Simulation summary

crystal	space group	functional	density of states within about 0.2 eV of the Fermi level [states/eV per atom]	mean Fermi velocity [10⁵ m/s]
YHg2	P6/mmm	r²SCAN	0.597	5.991